Calculated properties

formula	space group	theory	minimum optical phonon frequency ω_min at the Γ point (imaginary modes negative) [cm-1]	mean high-frequency relative permittivity	n∞ (orientational average)	extraordinary minus ordinary refractive index
Br3Ca3Sb	Pm-3m	DFT (PBEsol)	42.26	5.404	2.325	0.000